First-principles data

r²SCAN+rVV10 gives TaWTe4 in Pmn2_1 an intraband plasma frequency of 2.38 eV, a root-mean-square Fermi velocity of 3.92 ×10⁵ m/s, a ρλ of 36.1 ×10⁻¹⁶ Ω m², a plasma frequency along the direction where it is lowest of 1.29 eV, a largest intraband plasma frequency of 3.34 eV and a figure of merit ρλ along the optimal transport axis of 20.4 ×10⁻¹⁶ Ω m².

DFT-r2SCAN predicts that CaIn4Sn in Cmcm has an intraband plasma frequency of 5.82 eV, a root-mean-square Fermi velocity of 8.43 ×10⁵ m/s, a ρλ of 13.2 ×10⁻¹⁶ Ω m², a plasma frequency along the direction where it is lowest of 5.23 eV, a largest intraband plasma frequency of 6.21 eV and a figure of merit ρλ along the optimal transport axis of 11.8 ×10⁻¹⁶ Ω m².

DFT-r2SCAN predicts that Hf3TiIr12 in P4/mmm has an intraband plasma frequency of 5.40 eV, a root-mean-square Fermi velocity of 4.90 ×10⁵ m/s, a ρλ of 9.10 ×10⁻¹⁶ Ω m², a plasma frequency along the direction where it is lowest of 4.90 eV, a largest intraband plasma frequency of 5.64 eV and a figure of merit ρλ along the optimal transport axis of 8.46 ×10⁻¹⁶ Ω m².

DFT-r2SCAN gives La12InGa5 in Immm an intraband plasma frequency of 1.21 eV, a root-mean-square Fermi velocity of 1.45 ×10⁵ m/s, a ρλ of 55.7 ×10⁻¹⁶ Ω m², a plasma frequency along the direction where it is lowest of 1.05 eV, a largest intraband plasma frequency of 1.29 eV and a figure of merit ρλ along the optimal transport axis of 48.8 ×10⁻¹⁶ Ω m².

DFT-r2SCAN predicts that BaIr2AsP in I4mm has an intraband plasma frequency of 4.18 eV, a root-mean-square Fermi velocity of 5.18 ×10⁵ m/s, a ρλ of 15.5 ×10⁻¹⁶ Ω m², a plasma frequency along the direction where it is lowest of 4.16 eV, a largest intraband plasma frequency of 4.19 eV and a figure of merit ρλ along the optimal transport axis of 15.5 ×10⁻¹⁶ Ω m².

DFT-r2SCAN predicts that La5Sn3S in P6_3/mcm has an intraband plasma frequency of 1.31 eV, a root-mean-square Fermi velocity of 2.06 ×10⁵ m/s, a ρλ of 63.1 ×10⁻¹⁶ Ω m², a plasma frequency along the direction where it is lowest of 1.21 eV, a largest intraband plasma frequency of 1.51 eV and a figure of merit ρλ along the optimal transport axis of 49.3 ×10⁻¹⁶ Ω m².

DFT-r2SCAN predicts that RhIrGe2 in P2_1/m has an intraband plasma frequency of 4.61 eV, a root-mean-square Fermi velocity of 5.15 ×10⁵ m/s, a ρλ of 12.6 ×10⁻¹⁶ Ω m², a plasma frequency along the direction where it is lowest of 2.89 eV, a largest intraband plasma frequency of 6.26 eV and a figure of merit ρλ along the optimal transport axis of 7.52 ×10⁻¹⁶ Ω m².

DFT-r2SCAN predicts that Y4MgPdZn2 in R-3m has an intraband plasma frequency of 3.30 eV, a root-mean-square Fermi velocity of 3.88 ×10⁵ m/s, a ρλ of 19.2 ×10⁻¹⁶ Ω m², a plasma frequency along the direction where it is lowest of 3.10 eV, a largest intraband plasma frequency of 3.40 eV and a figure of merit ρλ along the optimal transport axis of 18.2 ×10⁻¹⁶ Ω m².

DFT-r2SCAN predicts that SrLaAuIn in F-43m has an intraband plasma frequency of 4.45 eV, a root-mean-square Fermi velocity of 5.34 ×10⁵ m/s and a ρλ of 15.1 ×10⁻¹⁶ Ω m².

DFT-r2SCAN gives La2RhPd in P2_1/m an intraband plasma frequency of 4.20 eV, a root-mean-square Fermi velocity of 5.30 ×10⁵ m/s, a ρλ of 15.6 ×10⁻¹⁶ Ω m², a plasma frequency along the direction where it is lowest of 3.71 eV, a largest intraband plasma frequency of 4.58 eV and a figure of merit ρλ along the optimal transport axis of 13.3 ×10⁻¹⁶ Ω m².

DFT-r2SCAN gives AlB2-type YB2 in P6/mmm an intraband plasma frequency of 5.20 eV, a root-mean-square Fermi velocity of 6.63 ×10⁵ m/s, a ρλ of 12.2 ×10⁻¹⁶ Ω m², a plasma frequency along the direction where it is lowest of 4.78 eV, a largest intraband plasma frequency of 5.40 eV and a figure of merit ρλ along the optimal transport axis of 11.1 ×10⁻¹⁶ Ω m².

DFT-r2SCAN gives Nd3Ir in Pnma an intraband plasma frequency of 1.94 eV, a root-mean-square Fermi velocity of 2.08 ×10⁵ m/s, a ρλ of 29.4 ×10⁻¹⁶ Ω m², a plasma frequency along the direction where it is lowest of 1.85 eV, a largest intraband plasma frequency of 2.00 eV and a figure of merit ρλ along the optimal transport axis of 28.2 ×10⁻¹⁶ Ω m².

DFT-r2SCAN gives SrCaAl4 in F-43m an intraband plasma frequency of 5.63 eV, a root-mean-square Fermi velocity of 7.96 ×10⁵ m/s and a ρλ of 12.7 ×10⁻¹⁶ Ω m².

DFT-r2SCAN gives SrCuF6 in R-3m an intraband plasma frequency of 1.69 eV, a root-mean-square Fermi velocity of 2.10 ×10⁵ m/s, a ρλ of 37.0 ×10⁻¹⁶ Ω m², a plasma frequency along the direction where it is lowest of 1.42 eV, a largest intraband plasma frequency of 2.13 eV and a figure of merit ρλ along the optimal transport axis of 24.6 ×10⁻¹⁶ Ω m².

DFT-r2SCAN predicts that Ti5Rh4Ga in P4/mmm has an intraband plasma frequency of 4.48 eV, a root-mean-square Fermi velocity of 3.33 ×10⁵ m/s, a ρλ of 8.70 ×10⁻¹⁶ Ω m², a plasma frequency along the direction where it is lowest of 2.88 eV, a largest intraband plasma frequency of 5.09 eV and a figure of merit ρλ along the optimal transport axis of 6.84 ×10⁻¹⁶ Ω m².

DFT-r2SCAN predicts that Fe3Rh2Pt3 in Immm has an intraband plasma frequency of 4.13 eV, a root-mean-square Fermi velocity of 3.85 ×10⁵ m/s, a ρλ of 13.3 ×10⁻¹⁶ Ω m², a plasma frequency along the direction where it is lowest of 3.67 eV, a largest intraband plasma frequency of 4.40 eV and a figure of merit ρλ along the optimal transport axis of 11.5 ×10⁻¹⁶ Ω m².